{"formula": "ordered Sr0.5Ca0.5Ga", "sg": "Amm2, no. 38", "xc": "PBEsol", "incompressibility [GPa]": 34}
{"formula": "As5 Ga6 Sb1", "sg": "P3m1, no. 156", "xc": "PET-MAD-S 1.6 (machine-learned potential)", "incompressibility [GPa]": 61}
{"formula": "Cu1 P2 Si1", "sg": "P-4m2, no. 115", "xc": "PET-OMat-S (machine-learned potential)", "incompressibility [GPa]": 92}
{"formula": "Br6 Cd1 Cs1 Sc1", "sg": "P312, no. 149", "xc": "LDA", "incompressibility [GPa]": 18}
{"formula": "Ag1 Ga2 Pt1 Ti2", "sg": "P-6m2, no. 187", "xc": "SevenNet-l3i5 (machine-learned potential)", "incompressibility [GPa]": 133}
{"formula": "Ni1 P1 Ru1", "sg": "P-62m, no. 189", "xc": "PBEsol", "incompressibility [GPa]": 267}
{"formula": "Al1 K1 Se1 Te1", "sg": "I212121, no. 24", "xc": "PBEsol", "incompressibility [GPa]": 23}
{"formula": "Cd1 Ge1 Na2 S4", "sg": "I-4, no. 82", "xc": "HSE06", "incompressibility [GPa]": 34}
{"formula": "CdPt5Sb", "sg": "P4/mmm", "xc": "HSE12", "incompressibility [GPa]": 197}
{"formula": "La4 Pt1", "sg": "P2/m, no. 10", "xc": "PBEsol", "incompressibility [GPa]": 28}
{"formula": "C1 N3 Ti3 V1", "sg": "R3m, no. 160", "xc": "PBEsol", "incompressibility [GPa]": 303}
{"formula": "Ga2 Pt1 Rh3", "sg": "P2/m, no. 10", "xc": "HSE06", "incompressibility [GPa]": 231}
{"formula": "antiperovskite Y3TlC", "sg": "Pm-3m, no. 221", "xc": "PET-OMAD-S (machine-learned potential)", "incompressibility [GPa]": 78}
{"formula": "ordered InP0.6Sb0.4", "sg": "I-4m2, no. 119", "xc": "PET-OMat-S (machine-learned potential)", "incompressibility [GPa]": 47}
{"formula": "C6 In3 Lu1 N12", "sg": "R3, no. 146", "xc": "PBEsol", "incompressibility [GPa]": 80}
{"formula": "C2 In1 Ti4 Zn1", "sg": "P-6m2, no. 187", "xc": "MACE-MPA-0 (machine-learned potential)", "incompressibility [GPa]": 135}
{"formula": "Au1 S2 Sc1", "sg": "R-3m, no. 166", "xc": "LDA", "incompressibility [GPa]": 76}
{"formula": "O3 Ti1 Zr5", "sg": "P31m, no. 157", "xc": "SevenNet-0 (machine-learned potential)", "incompressibility [GPa]": 201}
{"formula": "Lu1 O3 Sb1", "sg": "R3m, no. 160", "xc": "MACE-MPA-0 (machine-learned potential)", "incompressibility [GPa]": 85}
{"formula": "N4 Ta1 Ti1 Zr2", "sg": "Pmm2, no. 25", "xc": "PET-OMat-S (machine-learned potential)", "incompressibility [GPa]": 267}
{"formula": "O6 Ra2 Sn1 Zr1", "sg": "Fm-3m, no. 225", "xc": "PET-MAD-S 1.6 (machine-learned potential)", "incompressibility [GPa]": 143}
{"formula": "Ba4 Mg1 S5", "sg": "R-3m, no. 166", "xc": "PET-OMAD-S+D3(BJ) (machine-learned potential)", "incompressibility [GPa]": 54}
{"formula": "Ca1 In1 O1 Y2", "sg": "P4/mmm, no. 123", "xc": "PBEsol", "incompressibility [GPa]": 78}
{"formula": "Nb1 W3", "sg": "P4/mmm, no. 123", "xc": "PBEsol", "incompressibility [GPa]": 287}